Simulation summary

With Tersoff (force field), we obtain for GeSi3 (P-4m2) (+2.4% biaxial strain in the (100) plane) an E(ε) − E(0) of 13.76 meV per atom and an average in-plane normal stress (+ tensile, − compressive) of 4.298 GPa.
With GFN1-xTB (tight binding), we obtain for monoclinic HfN$_6$Ti$_2$V$_3$ (C2/m) (+1% uniaxial strain parallel to [001]) (remark: doubtful: it relaxed to a cell whose proportions differ from the given one's by over 8%) a mean atomic volume of 9 Å³/atom.